## SrCa(CO3)2 in P21/c
r²SCAN results
net magnetic moment: 0.00 μB per atom

## TlF₃ in Pnma
PET-OMAD, Reuss's bound at 300 K (on a structure that the potential relaxed and DFT didn't) results
Reuss bulk modulus at 300 K by a learned potential: 48 GPa

## SiAsH in R3
r²SCAN results
net magnetic moment: 0.00 μB per atom

## Sr₂LaInS₄ in P4/mmm
r²SCAN+rVV10 results
volume: 26.3 Å³ per atom

## Ta₃CoB₄ in Immm
GGA-PBE results
net magnetic moment: 0.00 μB per atom

## GdScSi in P4/nmm
r²SCAN+rVV10 results
density: 5.55 g/cm³
energy above competing phases: 11 meV/atom
cohesive energy: 5.17 eV/atom
states at Fermi level: 0.54 per eV per atom

## MgZrF₆ in R3̄
r²SCAN0 results
net magnetic moment: 0.00 μB per atom

## CsCl-type ReAl
r²SCAN results
bulk modulus: 237 GPa

## RuRh2Zn5 in Pnma
r²SCAN+rVV10 results
volume: 13.3 Å³ per atom

## NaY2CuTe4 in R3m
HSE results
theoretical band gap: 1.11 eV

## Cs₂ZnSiTe₄ in I4̄2m
r²SCAN results
density: 4.82 g/cm³
energy above competing phases: 29 meV/atom
cohesive energy: 2.83 eV/atom

## RbBF₄ in I4₁/amd, start: r²SCAN
G₀W₀@r²SCAN results
least direct gap by G0W0 from r2SCAN: 13.07 eV
excess of the least direct gap over the band gap by G0W0 from r2SCAN: 0.00 eV

## FePd₂O₆ in P3
r²SCAN+U results
density: 6.51 g/cm³
energy above competing phases: 115 meV/atom
states at Fermi level: 0.36 per eV per atom

## ScCo₃C in Cmcm
r²SCAN results
density: 6.30 g/cm³
energy above competing phases: 148 meV/atom
cohesive energy: 5.27 eV/atom
states at Fermi level: 0.40 per eV per atom

## NaPd₂Tl in P6₃/mmc
r²SCAN results
volume: 19.8 Å³ per atom

## Cd2AlSbO6 in P21/c
r²SCAN results
formation energy: -1.91 eV per atom